DFT results

Calculations on the (Li$_{\mathrm{Al}}$ + Ga$_{\mathrm{Al}}$) complex in aluminum nitride (charge +1, spin 3/2, about Cs symmetry, nucleus: Al with 4 N at 1.87 to 1.89 Å, 1.89 Å from the atom with the most spin, mean of 2 alike) with PBEsol on HSE06 geometries (remark: the isotropic part lacks core polarization) yield an isotropic ²⁷Al HFCC of -6.73 MHz and a ²⁷Al dipolar hyperfine coupling b (A$_{∥}$ = a$_{iso}$ + 2b) of 0.36 MHz.